Calculated properties

| formula | symmetry | case | method | remark | result |
|---|---|---|---|---|---|
| cubic Y2O3 | - | substitutional Cu impurity at the Y site, charge +2, spin 1, on the Y site with 6 O at a mean 2.28 Å, about C1 symmetry, nucleus: Cu with 4 O at 1.85 to 1.90 Å, part of the defect, 3.05 Å from the atom with the most spin | r2SCAN on HSE06 geometries | not checked against measurements; a lower, rearranged state exists | quadrupole coupling eQVzz/h of ⁶³Cu 76.9 MHz |
| monoclinic HfO2 | #14 | Cu–Al complex (Cu_i–Al_Hf), charge +3, spin 1/2, about C1 symmetry, nucleus: Cu with 5 O at 1.80 to 2.36 Å, 1 Al at 2.53 Å and 1 Hf at 2.68 Å, part of the defect, 3.24 Å from the atom with the most spin | PBEsol on HSE06 geometries | not checked against measurements | quadrupole coupling eQVzz/h of ⁶³Cu 63.5 MHz |
| zinc oxide (ZnO) | - | Li–Cu complex (Li_Zn–Cu_Zn), charge -1, spin 1/2, about Cs symmetry, nucleus: Cu with 4 O at 1.86 to 2.02 Å, part of the defect and with the most spin | HSE06 | not checked against measurements | quadrupole coupling eQVzz/h of ⁶³Cu -141 MHz; field-gradient asymmetry η 0.47 |